## ordered LaSb0.75As0.25 [Cmmm]
r2SCAN+rVV10 results
ΔHf: -1.58 eV per atom

## Ge2LiNi2Y [P-3m1]
DFT (r2SCAN) results
ΔHf: -0.64 eV per atom

## Au4PdSn3Sr2 [P-4m2]
DFT (r2SCAN) results
ΔHf: -0.57 eV per atom

## InRuSc3 [Fmmm]
DFT (r2SCAN) results
ΔHf: -0.47 eV per atom

## LaScPd [P4/nmm]
DFT (r2SCAN) results
ΔHf: -0.62 eV per atom

## Ca2Ga4PdRh3 [P-4m2]
DFT (r2SCAN) results
ΔHf: -0.77 eV per atom

## BiCaCrO5 [Pbca]
r2SCAN+U results
ΔHf: -2.17 eV per atom

## Li3PuS6Y2 [C2/m]
DFT (r2SCAN) results
ΔHf: -2.05 eV per atom

## Fe3Pt5 [Ibam]
DFT (r2SCAN) results
ΔHf: -0.30 eV per atom

## Pb2MgBr6 [C2/m]
r2SCAN+rVV10 results
ΔHf: -1.25 eV per atom

## Cl8Pb2Pu [C2/m]
r2SCAN+rVV10 results
ΔHf: -1.73 eV per atom

## AmKS2 [R-3m]
r2SCAN+rVV10 results
ΔHf: -1.90 eV per atom

## EuK2P2S7 [C2]
r2SCAN+rVV10 results
ΔHf: -1.11 eV per atom

## LiNiU2S5 [Cmc21]
DFT (r2SCAN) results
ΔHf: -1.50 eV per atom

## barium hydroxide bromide [P63mc]
DFT (r2SCAN) results
ΔHf: -2.20 eV per atom

## AgAsSr2 [Amm2]
r2SCAN+rVV10 results
ΔHf: -0.83 eV per atom